r2SCAN meta-GGA gives FeS in P63/mmc (remark: doubtful) a mean Fermi velocity of 2.750 10⁵ m/s.
GGA-PBEsol gives InGaBi2 in Pmm2 (remark: doubtful) a mean Fermi velocity of 9.302 10⁵ m/s.
HISS+SOC gives Li3Te in Pm-3m (on the lattice of Ag3Te) (remark: doubtful) a mean Fermi velocity of 8.122 10⁵ m/s.
GGA-PBEsol predicts that NiAu$_{3}$ in P4/mmm, #123 (remark: doubtful) has a mean Fermi velocity of 4.271 10⁵ m/s.